Computed values

- amorphous In-Ga oxide (In:Ga = 3:1), Ga atom (bonded to 4 O; 3.07 Å from the defect) at interstitial H (charge -1; as H on metal; nearest metals Ga at 1.5 Å, Ga at 3.0 Å, In at 3.0 Å, Ga at 3.1 Å and Ga at 3.2 Å): r²SCAN (remark: such values missed their lab check; a learned potential made the glass; usually not the lowest form at this charge) ⁷¹Ga QCC (C_Q) 24.3 MHz, electric field gradient asymmetry parameter 0.05
- 4H-silicon carbide, (Cl_C + V_Si) complex, 4H polytype, charge 0, spin 1/2, on the hexagonal site of C and the quasi-cubic site of Si, about C1 symmetry, nucleus: Si with 4 C at 1.83 to 1.90 Å, 1.83 Å from the atom with the most spin: HSE N↑ − N↓ in the atom's Voronoi cell 0.007 electrons, PAW-sphere s spin population of the atom -0.004 electrons, integrated p spin density inside the atomic PAW sphere -0.007 electrons, d-projected spin magnetization within the atom's PAW sphere 0.011 electrons
- vapor-phase ligand metathesis of Si(OCH3)4 with SiH2Cl2 giving SiCl(OCH3)3 and SiH2ClOCH3: ωB97X-D3(BJ) Si-Cl bond length in the first product (bond formed by the reaction) 2.06 Å, Mayer's bond order for the new silicon-chlorine bond in the first-listed product 1.11, Hirshfeld atomic charge of silicon in product 1 0.51 e, interatomic distance R(Si-O) of the newly created bond in the second product 1.63 Å, Mayer bond order of the new Si-O bond in the second product 1.20, Hirshfeld charge on Si in the second product 0.41 e
- bixbyite In2O3 in Ia-3, Mg on In's site next to a vacancy of In, charge -1, spin 1/2, on the In site with 6 O at a mean 2.18 Å and the In site with 6 O at a mean 2.19 Å, about C1 symmetry, nucleus: In with 6 O at 2.09 to 2.49 Å, 3.33 Å from the atom with the most spin: HSE quadrupolar coupling constant CQ of ¹¹⁵In 312 MHz, asymmetry parameter η 0.28, N↑ − N↓ in the atom's Voronoi cell -0.001 electrons, PAW-sphere s spin population of the atom -0.001 electrons, integrated p spin density inside the atomic PAW sphere -0.001 electrons, d-projected spin magnetization within the atom's PAW sphere 0.001 electrons
- monoclinic HfO2 in P21/c, C on O's site next to F on O's site, charge +2, at a 3-fold site of O, C1 symmetry: RPBE at r²SCAN's lattice length of the defect's C-O bond 1.464 Å, ⟨d(F–Hf)⟩ over 3 Hf neighbors of the defect F 2.219 Å
- reaction Ru(Me-amd)2(CO)* → Ru(Me-amd)2* + CO* on Ru(10-11), Me-amd: N,N'-dimethylacetamidinate: optB88-vdW//rev-vdW-DF2 (remark: this method puts whole depositions too far uphill) reaction energy relative to isolated adsorbed species, without coadsorbate interactions -0.44 eV
- gas-phase reaction W(CO)5(N2) → W(CO)4(N2) + CO: ωB97M(2)//PBE0-D3(BJ) (remark: this method missed its lab check) DH_298 (bond dissociation enthalpy) 190.3 kJ/mol
- vanadium on B's site in free-standing monolayer h-BN: HSE (remark: such sites, shapes and spins missed their lab check) spin magnetic moment per supercell, charge state +1 1 Bohr magnetons, V–N bond length to the nearest neighbor (q = +1) 1.75 Å, Bader charge of the V atom in charge state +1 1.82 e, spin magnetic moment per supercell, charge state 0 2 Bohr magnetons, V–N bond length to the nearest neighbor (q = 0) 1.83 Å, Bader charge of the V atom in charge state 0 1.60 e
- GaSb in F-43m, N on Sb's site at the intrinsic stacking fault on (111), charge 0: HSE06 on r²SCAN geometries (remark: not checked against measurements) E_seg at the site nearest the fault plane, negative for binding 0.014 eV, segregation energy at the lowest-energy site near the fault (negative = bound) 0.000 eV
- surface reaction Ta(CH3)3Cl2(ads) + H(ads) → Ta(CH3)2Cl2(ads) + CH4(ads) on N-terminated ε-TaN(10-11): RPBE//rev-vdW-DF2 (remark: a lower path, on which other bonds change too, may exist; a much lower path may exist) energy barrier measured from the isolated adsorbed reactants 1.71 eV
- SiO2 on biaxially strained Si0.75Ge0.25(001) (in-plane lattice constant of Si), Si dangling bond (backed by two Si and one Ge, a model of the Pb1 centre) near the interface, 1.0 Å into the Si0.75Ge0.25 from interface 1, total charge 0, reaction: Si• + H2O → Si-OH + H: r²SCAN + transition-state theory with a kT/h prefactor (remark: one path at one site in one model; the released atom ends up bonded, not free; an end point may not be fully relaxed; not checked against measurements) log10(kf/s⁻¹) with zero-point energy correction at 125 °C -9.2, log10(kf/s⁻¹) with zero-point energy correction at 400 °C 0.1, log10 of the reverse-reaction rate per second with zero-point vibrational energy correction, 125 °C -9.7, log10 of the reverse-reaction rate per second with zero-point vibrational energy correction, 400 °C -0.2
- α-cristobalite SiO2(101) surface with 4.9 single silanol groups per nm², N atom (in C6H19N3OTa; bonded to 2 C and Ta; N-C 1.45 to 1.46 Å, N-Ta 2.00 Å) of the adsorbed product of the step O-Ta(NMe2)4* + H2O → O-Ta(NMe2)3(OH)* + HNMe2 (earlier: Ta(NMe2)5 binds at O-H and loses NMe2 as HNMe2), adsorbed at a surface density of 0.61 × 10¹⁴ per cm²: HSE06 ΔSCF on r²SCAN+rVV10 geometries (remark: not checked against measurements; the product may have lower forms) core-level N 1s binding-energy shift (relative to N bonded to 2 C and Ta in gaseous Ta(NMe2)5, the mean over its unlike such atoms) 0.75 eV
- pristine W(110), reaction MoF6 → MoF5* + F* at a full inhibitor layer of aniline (bound by aniline → C6H6N* + ½ H2; 2.0 per nm²), less one molecule per cell,, surface cell area 1.48 nm²: optB88-vdW//r²SCAN+rVV10 (remark: not checked against measurements; other bonds change too) ΔE_rxn (separated reactants → adsorbed products) -5.12 eV
- the Σ21 (111) twist grain boundary in diamond-cubic Si: r²SCAN (remark: not checked against measurements) ideal fracture energy referenced to plain, relaxed crystal surfaces 2.50 J m⁻², work of separation of the perfect crystal along the grain boundary planes 3.11 J m⁻²
- alpha-Al2O3 in R-3c, Sb on Al's site, charge -1, spin 1/2, about C3 symmetry, nucleus: Sb with 3 O at 2.08 Å, part of the defect and with the most spin: r²SCAN on HSE06 geometries CQ(¹²¹Sb) 981 MHz, N↑ − N↓ in the atom's Voronoi cell 0.536 electrons
- N-for-O substitution with H introduced near the bixbyite In2O3(001)/amorphous Al2O3 heterointerface, at a depth of 0.1 Å from interface 1 in bixbyite In2O3: HSE (remark: one site in one model; the passivant doesn't stay bonded at the defect; this method missed its lab check) one third of the trace of the 17O hyperfine tensor A, atom with the most spin, charge state +4 -40.1 MHz
- gas-phase reaction [AlCl2(NEtMe)]2 → 2 AlCl2(NEtMe): r²SCAN-D4//PBE0-D3(BJ) (remark: not checked against measurements) dissociation enthalpy at 298 K 274.7 kJ/mol
- monoclinic ZrO2 in P21/c, vacancy of O next to a vacancy of Zr, charge -1, spin 1/2, on the O site with 3 Zr at a mean 2.09 Å, about C1 symmetry, nucleus: Zr with 7 O at 2.04 to 2.28 Å, 4.55 Å from the atom with the most spin: DD-PBE0 on HSE06 geometries (remark: this charge is never the stable one; the isotropic part is numerically unsure by about 3 MHz; the isotropic part lacks core polarization) isotropic ⁹¹Zr HFCC -1.48 MHz
- tantalum in No. 229, ledge along [001] on the (110)-oriented surface, one atomic layer in height, derived from (750) without reconstruction, steps separated by terraces of width 13.9 Å: GGA-PBEsol E_step(unrelaxed) − E_step(relaxed) per step period 262 meV, excess broken bonds over the flat terrace per repeat unit of the step edge (bond length ≤ 3.41 Å) 2, repeat distance along the step 3.28 Å, height difference between adjacent terraces 2.32 Å
- AlPd2Sr2 in No. 43, r2SCAN cell and atomic positions, with b > a > c: GGA-PBEsol ⟨vF⟩ 3.67 ×10⁵ m/s
- HfZrO4 in Pc, Si on Hf's site next to interstitial H, polar orthorhombic phase, Hf and Zr in alternate (001) planes, charge -1, C1 symmetry, local vibrational mode: the 5th highest of 6, mainly a stretch of O-Si: r²SCAN (remark: its lab check passed, but had no case like this) ²⁸Si→³⁰Si isotope shift of the harmonic frequency for the defect's Si atom -7.3 cm-1, Δω_harm (¹⁶O → ¹⁸O at an O site 1.66 Å from the defect Si) -29.8 cm-1
- amorphous Ga-Zn-O with Ga:Zn = 5:1, O atom (neighbours Ga at 1.88 Å (which has 4 O), Zn at 2.01 Å (4 O), Ga at 2.05 Å (6 O), Ga at 2.17 Å (4 O); 2.97 Å from the defect) at an O vacancy holding one H (charge 0; as H on metal; the missing O was bonded to 3 Ga and 1 Zn; nearest metals Ga at 1.6 Å, Ga at 1.9 Å, Ga at 2.3 Å, Zn at 2.7 Å and Ga at 3.4 Å): HSE06 on r²SCAN geometries (remark: a learned potential made the glass; this form is never the stable one in HSE06) integrated s spin density within the atom's PAW sphere 0.004 electrons, p component of the local spin magnetization in the PAW sphere 0.036 electrons
- amorphous indium gallium zinc oxide with an atomic ratio of In:Ga:Zn = 3:1:2, In atom (neighbours O at 2.05, 2.06, 2.10 and 2.15 Å; nearest metal Zn at 3.22 Å; 5.03 Å from the defect) at an O vacancy (charge +1; the missing O was bonded to 2 In and 1 Ga; nearest metals In at 1.9 Å, In at 2.1 Å, Ga at 2.3 Å, In at 3.3 Å and In at 3.7 Å): r²SCAN (remark: a learned potential made the glass; it may ionize in a larger cell; this form is never the stable one in HSE06) integrated s spin density within the atom's PAW sphere 0.002 electrons, p component of the local spin magnetization in the PAW sphere 0.001 electrons, d spin density integrated over the atom's PAW sphere 0.000 electrons
- a-Hf0.5Zr0.5O2 on a-SiO2, O atom (bonded to 2 Si at 1.63 to 1.64 Å with an angle of 129°; 6.0 Å into the amorphous SiO2 from the interface) in a stack: r²SCAN ΔSCF on HSE06 geometries (remark: atoms' shifts narrowly missed their lab check; one small model of the interface; includes this model's interface dipole) oxygen 1s binding energy minus its average over the interior of the amorphous Hf0.5Zr0.5O2 layer 1.87 eV
- the gas-phase dissociative electron attachment e⁻ + SnBrI2 → SnBrI + I⁻: PBE0-D3(BJ)//ωB97X-D3(BJ) (remark: not checked against measurements) Eth (thermochemical, 0 K) -1.89 eV
- cubic calcium fluoride, H_i, at the global minimum of its migration energy profile: GGA-PBEsol (remark: not checked against measurements) trace of the relaxation volume tensor for q = +1, EF at the VBM 6.9 Å³, relaxation volume in charge state +1 with the Fermi level at the conduction band minimum 17.7 Å³
- direct conversion of solid NbOCl3 into NbOCl3 vapor, chain structure, P-421m, Z = 4 (primitive cell): rev-vdW-DF2 (remark: this method missed its lab check on differences between like compounds) ΔZPE of sublimation -2.9 kJ/mol
- GaAs in F-43m, Si on Ga's site at the Ga core of the 30° Shockley partial, Burgers vector 1/6⟨112⟩, line along ⟨110⟩, glide plane (111), core structure: glide set, with its core atoms paired along the line, one defect per 16.0 Å of line: r²SCAN (remark: this method missed its lab check in Si; includes the potential of a charged line, which depends on the cell) defect–dislocation binding energy at EF = EV + 0.18 eV, positive for attraction 0.64 eV, defect–dislocation binding energy at EF = EV + 0.88 eV, positive for attraction 0.64 eV
- amorphous InGaZnO4 of low density (4.75 g/cm³), O atom (bonded to 1 In, 1 Ga and 1 Zn; 3.44 Å from the defect) at interstitial H (charge -1; as H on metal; nearest metals In at 1.8 Å, Ga at 3.0 Å, Ga at 3.0 Å, In at 3.0 Å and Zn at 3.1 Å): r²SCAN (remark: not checked against measurements; a learned potential made the glass; usually not the lowest form at this charge; without the cell's charged background, about 0.2 eV higher per unit of positive charge; with the core hole its sign may differ) initial-state chemical shift of the O 1s binding energy from its mean in the defect-free film -0.47 eV, change in the atom's initial-state O 1s binding energy on introducing the defect -0.08 eV
- first transition state in the aqueous cleavage of the Si-O bond of Si(OH)2F-OSi(OH)3 (a cluster model of SiO2) by HF with HCl, 3 further explicit waters, etchant at 1 mol/L, its parts already together, associative path; at this point: Si-F forms and H transfer: ωB97M-V/SMD//B3LYP-D4 Wiberg bond index of the Si–O bond to the leaving group 0.69, intrinsic atomic orbital (IAO) charge on the Si center 1.99 e, charge of the departing O atom in the intrinsic atomic orbital basis -1.02 e, Wiberg bond order (WBO) of the forming silicon–fluorine bond 0.20
- gas-phase dissociative electron attachment e⁻ + WCl5(NEtMe) → WCl5 + NEtMe⁻: r²SCAN-D4//ωB97X-D3(BJ) (remark: not checked against measurements) Eth (thermochemical, 0 K) 1.71 eV
- polar orthorhombic (Pca21) Hf0.5Zr0.5O2 with Sr on 3.12% of the cation sites and compensating vacancies on 1.56% of the O sites, (111) film at +3% biaxial strain, one quasi-random Zr16Hf15SrO63 cell, single domain, axis 1 the long one and 3 along the polarization as counted from fluorite: r²SCAN (remark: not checked against measurements; functionals disagree widely) piezoelectric modulus d33,f of a laterally clamped film along the surface normal 2.27 pm/V